Simulation summary

GFN1-xTB (tight binding) gives willemite-II Si3N4 (I-43d) (+3.38% shear strain between [001] and [110]) an energy relative to the unstrained structure of 4.848 meV/atom and a τ of 4.417 GPa.